| crystal | space group | functional | formation enthalpy [eV per atom] |
|---|---|---|---|
| HfAl2P2Se2 | P-3m1 | r2SCAN meta-GGA | -1.0 |
| CdLi<sub>2</sub>SiS<sub>4</sub> | I-42m, no. 121 | r2SCAN+rVV10 | -1.0 |
| Sr<sub>2</sub>HfZrS<sub>6</sub> (strontium hafnium zirconium sulfide) | P2<sub>1</sub>/c, no. 14 | r2SCAN meta-GGA | -2.1 |
| K<sub>2</sub>GaAlO<sub>4</sub> (potassium gallium aluminum oxide) | C2, no. 5 | r2SCAN meta-GGA | -2.2 |
| Hf<sub>13</sub>Ta<sub>3</sub>N<sub>16</sub> (hafnium tantalum nitride) | Pm-3m, no. 221 | r2SCAN meta-GGA | -1.7 |
| Ti<sub>8</sub>AlB<sub>18</sub> (titanium aluminum boride) | P6/mmm, no. 191 | r2SCAN meta-GGA | -1.0 |
| double perovskite calcium orthotellurate | - | r2SCAN meta-GGA | -2.6 |
| SrIr<sub>4</sub>Ge<sub>4</sub> (strontium iridium germanide) | P4/mmm, no. 123 | r2SCAN meta-GGA | -0.4 |
| Mg<sub>6</sub>SeS<sub>5</sub> | C2/m, no. 12 | r2SCAN meta-GGA | -1.6 |
| Cu2PtI5 | I4/m | r2SCAN meta-GGA | -0.2 |
| HgZn<sub>2</sub>Te<sub>3</sub> (mercury zinc telluride) | Cc, no. 9 | r2SCAN+rVV10 | -0.4 |
| Y2Zr5O13 | P1 | r2SCAN meta-GGA | -3.8 |